Simulation summary

crystal  system  theory  remark  result
free-standing (111) slab of monoclinic (P21/c) ZrO2 with 3 cation layers  with 4 × (O replaced by 2 F) on each face per 49 Å² cell  r2SCAN+rVV10  not checked against measurements  effective coordination number in cation layer 1 (counted from the surface, mean of both faces) 6.4; effective coordination number in cation layer 2 (counted from the surface, mean of both faces) 6.7
free-standing (011) slab of monoclinic (P21/c) HfO2 with 8 cation layers  at +3% biaxial strain, bare  r2SCAN+rVV10  not checked against measurements  effective coordination number in cation layer 1 (counted from the surface, mean of both faces) 5.0; effective coordination number in cation layer 2 (counted from the surface, mean of both faces) 6.3; effective coordination number in cation layer 3 (counted from the surface, mean of both faces) 6.5; effective coordination number in cation layer 4 (counted from the surface, mean of both faces) 6.6